## gaseous FeCl2(CO)2⁻, quartet, anion of: dicarbonyldichloroiron
B2GP-PLYP-D3(BJ)//ωB97X-D3(BJ) results
remark: spin-contaminated
relative electronic energy of the doublet state (quartet = 0): 0.69 eV

## the gas-phase dissociative electron attachment e⁻ + ZrCl3(OiPr) → ZrCl2(OiPr) + Cl⁻
r2SCAN-D4//ωB97X-D3(BJ) results
remark: not checked against measurements
thermodynamic threshold energy at 0 K: 1.47 eV